Compound; System; Functional; Remark; log₁₀(k_−1/s⁻¹), reverse step, per site with θ = 1 for each reacting adsorbate, T = 300 °C
Si₃H₈(ads) → SiH₃SiHSiH₃(ads) + H(ads) on MoSi₂(112) (tetragonal, Si termination, I precoverage 5.6 nm⁻²); cell cross-section 1.24 nm^2; harmonic transition-state theory on r²SCAN+rVV10//rev-vdW-DF2; "the same calculation in rev-vdW-DF2 missed its lab check on clean surfaces' barriers; the surface itself rearranges; the layer rearranges into a higher form than its reference, and a lower one may exist; the barrier may be far too high, as the path may not begin at the reactant's lowest pose; the search may have missed a lower arrangement of the layer"; 1.3
the reaction SiCl3* → SiCl2* + Cl* on Ni-terminated δ-Ni2Si(100) (axes b < a < c) precovered with 13.4 Si per nm²; 1.05 nm² cell; harmonic transition-state theory on optB88-vdW//rev-vdW-DF2; "the same calculation in rev-vdW-DF2 missed its lab check on clean surfaces' barriers; the surface itself rearranges; the layer rearranges into a higher form than its reference, and a lower one may exist; the barrier may be too high, as the path starts above the reactants' lowest state; the saddle has no imaginary mode on a rigid slab"; 1.5
reaction Si3H8* → SiH3SiH2* + SiH3* on Ru/Si-terminated CsCl-type RuSi(110) precovered with 3.1 PF3 per nm²; cell cross-section 0.97 nm^2; harmonic transition-state theory on rev-vdW-DF2; "this method missed its lab check on clean surfaces' barriers; an adsorbate has partly split; the saddle has no imaginary mode on a rigid slab; the barrier may be too low, as DFT didn't follow the whole path"; -5.7
reaction Ir(PF3)* → Ir* + PF3* on Si-terminated IrSi(011) (axes b < a < c) precovered with 10.2 P per nm²; cell cross-section 1.57 nm^2; harmonic transition-state theory on optB88-vdW//rev-vdW-DF2; "the same calculation in rev-vdW-DF2 missed its lab check on clean surfaces' barriers; the surface itself rearranges; the layer rearranges into a higher form than its reference, and a lower one may exist; an adsorbed state may be short-lived"; 10.6